Simulation summary

Task: estimate the DFT-HSE06 result for Fe_Ga-Ge_Ga in wurtzite GaN (charge +1, spin 5/2, about Cs symmetry, nucleus: Fe with 4 N at 1.95 to 2.01 Å, part of the defect and with the most spin) (remark: transition-metal guests' couplings missed their lab check; the orbital term is left out, and may be large).
Answer: ⁵⁷Fe hyperfine coupling constant A1 (principal values A1, A2, A3 in order of increasing magnitude) -15.1 MHz, principal component of the ⁵⁷Fe hyperfine tensor (second largest in magnitude) -15.3 MHz, principal ⁵⁷Fe hyperfine coupling constant of largest magnitude -15.4 MHz and core-polarization contribution to the ⁵⁷Fe isotropic hyperfine coupling constant -27.4 MHz